Calculated properties

formula & symmetry & method & remark & excess enthalpy over a mechanical mixture of P2 In$_{3}$Ga$_{3}$P$_{2}$As$_{4}$ and P2 In$_{3}$Al$_{3}$P$_{2}$As$_{4}$ [meV per atom] \\
\hline
Ga$_{2}$AlIn$_{3}$P$_{2}$As$_{4}$ & C222, #21 & DFT (r2SCAN) & doubtful: it includes the strain energy of another functional's geometry & 4.135 \\